With r2SCAN-L, we obtain for rhombohedral MgSc4PdCu2 (space group #166) a density of electronic states g(E) within roughly 0.4 eV on either side of the Fermi level of 0.826 states/eV per atom.